| Formula | Method | Remark | Shortest Nb–S interatomic distance at charge +1 [Å] | Bader partial charge on the Nb atom, cell charge +1 [e] | Total spin magnetization for charge state 0 [μB] | Shortest Nb–S interatomic distance at charge 0 [Å] | Bader partial charge on the Nb atom, cell charge 0 [e] | Total spin magnetization for charge state -1 [μB] |
|---|---|---|---|---|---|---|---|---|
| Nb on W's site in free-standing monolayer WSSe (Janus 2H) | HSE06 hybrid DFT | such sites, shapes and spins missed their lab check | 2.44 | 1.62 | 1 | 2.42 | 1.61 | 0.0 |